DFT results

Within optB88-vdW, PbSnSSe (R3m) (ε_biax = -2% in the (0001) plane) is found to have a volume of 28.1 Å³/atom.

Y6ScGaN8 (C2/m) was studied in PET-OMat-S (machine-learned potential) (remark: without LO-TO splitting), where its top optical phonon equals 569 cm-1.

Within LDA, SnSi3C4 (Amm2) (-1.6% uniaxial strain parallel to [100]) is found to have a hole mass (harmonic mean over directions) of 0.475 m_e.

Within PET-MAD-S 1.6 (machine-learned potential), GaAl3PAs3 (Cm) is found to have a volume of 22.3 Å³/atom.

Within PET-OMat-S (machine-learned potential), In2Ga2Se3Te (Fmm2) (+3.6% [010]/[001] shear strain) is found to have an energy relative to the unstrained cell of 1.257 meV/atom and a shear stress of 0.385 GPa.

Within LDA, Sn7GeO8 (Cm) (remark: doubtful: it relaxed to a cell whose proportions differ from the given one's by over 8%) is found to have a mean electron mass of 0.28 m_e.

Within rVV10, BP (boron phosphide) (Fmm2) is found to have a lowest optical phonon at the zone centre (negative if imaginary) of 270.5 cm⁻¹.

WMoTe4 (P-6m2) (at 4 GPa) was studied in rev-vdW-DF2, where its lattice constant a equals 3.474 Å, its lattice constant c equals 13.50 Å, its density equals 9.298 g/cm³, its mean distance to the nearest neighbour equals 2.714 Å and its mean distance from the Te site to its 3 nearest neighbours equals 2.714 Å.